Simulation summary

Crystal & System & Theory & Remark & Segregation energy at the most stable site, relative to the most stable site in bulk Ru (negative = bound) [eV] \\
\hline
Al at the (10$\bar{1}$2)[1$\bar{2}$10] symmetric tilt boundary in hexagonal close-packed Ru & segregant areal density 1.46 nm^-2 & DFT (PBEsol) & the same calculation in r2SCAN missed its lab check & -0.61 \\